Computed values

Crystal & Symmetry & Case & Theory & Remark & Result \\
\hline
K2MgGeS4 & I-42m & - & r2SCAN & - & maximum zone-centre vibrational frequency of the computational cell 401.0 cm^-1 \\
monoclinic HgTeS$_{2}$ & C2/m & - & rVV10 & - & maximum zone-centre vibrational frequency of the computational cell 319.1 cm^-1 \\
orthorhombic Ta$_{3}$Pb & Cmmm & - & SevenNet-0 (machine-learned potential) & doubtful & maximum zone-centre vibrational frequency of the computational cell 144.3 cm^-1 \\
orthorhombic Hf$_{2}$WPd & Cmmm & - & SevenNet-l3i5 (machine-learned potential) & - & maximum zone-centre vibrational frequency of the computational cell 133.8 cm^-1 \\
tetragonal Rb$_{2}$CrF$_{5}$ & P4/mmm & +1.5% biaxial strain parallel to (001) & PET-OMat-S+D3(BJ) (machine-learned potential) & - & maximum zone-centre vibrational frequency of the computational cell 594.7 cm^-1; strain energy 1.144 meV/atom; mean in-plane normal stress in the tension-positive convention 0.611 GPa \\
tetragonal ordered Al$_{0.5}$In$_{0.5}$Sb & P$\bar{4}$m2 & - & r2SCAN & - & maximum zone-centre vibrational frequency of the computational cell 311.4 cm^-1; energy of mixing ΔE$_{mix}$ (reference states: InSb and AlSb, both in space group F$\bar{4}$3m) 8.947 meV/atom \\
monoclinic ordered Cs$_{0.5}$K$_{0.5}$SbO$_{2}$ & C2 & - & HSE06 & - & maximum zone-centre vibrational frequency of the computational cell 640.2 cm^-1; energy of mixing ΔE$_{mix}$ (reference states: CsSbO$_{2}$ and KSbO$_{2}$, both in space group C2/c) 13.00 meV/atom \\
tetragonal Ba$_{2}$Al$_{2}$O$_{5}$ & I$\bar{4}$2m & - & PBEsol & - & maximum zone-centre vibrational frequency of the computational cell 829.4 cm^-1 \\
tetragonal In$_{2}$ZnSiTe$_{4}$ & I$\bar{4}$2m & - & BEEF-vdW & - & maximum zone-centre vibrational frequency of the computational cell 328.0 cm^-1 \\
Cs2Ca2SbAs & P4mm & - & r2SCAN & - & maximum zone-centre vibrational frequency of the computational cell 235.4 cm^-1 \\
Sc3Pt2Ga & Immm & - & MACE-MPA-0 (machine-learned potential) & - & maximum zone-centre vibrational frequency of the computational cell 269.8 cm^-1 \\
cubic AcSeCl & F$\bar{4}$3m & - & PBEsol & - & maximum zone-centre vibrational frequency of the computational cell 193.4 cm^-1 \\
antiperovskite La$_{3}$AlC & - & - & r2SCAN & - & maximum zone-centre vibrational frequency of the computational cell 396.1 cm^-1; isotropic Poisson ratio (VRH) 0.230; polycrystalline longitudinal elastic wave velocity v$_{l}$ 4.526 km/s; polycrystalline transverse sound velocity 2.679 km/s; Debye temperature (elastic) 289.7 K \\
orthorhombic NbWMoFe & Imm2 & - & SevenNet-0 (machine-learned potential) & - & maximum zone-centre vibrational frequency of the computational cell 231.8 cm^-1 \\
tetragonal NiPt$_{2}$Rh & P4/mmm & - & MACE-MPA-0 (machine-learned potential) & - & maximum zone-centre vibrational frequency of the computational cell 233.4 cm^-1; energy of mixing ΔE$_{mix}$ (reference states: Ni$_{3}$Rh and Pt$_{3}$Rh, both in space group Pm$\bar{3}$m) -48.51 meV/atom \\
rocksalt GeTe & - & - & r²SCAN+rVV10 & - & maximum zone-centre vibrational frequency of the computational cell 86.70 cm^-1 \\